Computed values

Sr₂ZnAsSb (P2₁/m) by HSE06 hybrid DFT -> ρ 4.606 g/cc, mean nearest-neighbour (NN) spacing 2.696 Å, cell parameter a 7.766 Å, b lattice parameter 4.473 Å, unit cell dimension c 9.493 Å, angle between the a and c axes of the conventional cell 107.0 deg
V₂GaC (R3m) by r2SCAN meta-GGA -> ρ 6.485 g/cc, mean nearest-neighbour (NN) spacing 2.178 Å, cell parameter a 2.899 Å, unit cell dimension c 19.38 Å, average distance from the V site to its 3 nearest neighbors 2.010 Å; vs measured: V2GaC (P63/mmc): density 6.39 g/cm³ (theoretical density from lattice parameters)
MoPd (Pmma) by r2SCAN meta-GGA -> ρ 11.18 g/cc, mean nearest-neighbour (NN) spacing 2.719 Å, cell parameter a 4.460 Å, b lattice parameter 2.719 Å, unit cell dimension c 4.957 Å, average distance from the Pd site to its 12 nearest neighbors 2.772 Å
VMoN (P4/nmm) by r2SCAN meta-GGA -> ρ 8.088 g/cc, mean nearest-neighbour (NN) spacing 2.061 Å, cell parameter a 2.902 Å, unit cell dimension c 7.844 Å, average distance from the V site to its 5 nearest neighbors 2.071 Å